{"formula": "TiIrSi", "sg": "Pnma", "case": "at 15 GPa", "xc": "GGA-PBEsol", "volume [A^3/atom]": 13}
{"formula": "monoclinic Ge2BiSbSe6", "sg": "#8", "xc": "PET-MAD-S 1.6 (machine-learned potential)", "lowest Γ-point phonon frequency excluding acoustic modes (imaginary reported as negative) [1/cm]": 34.01}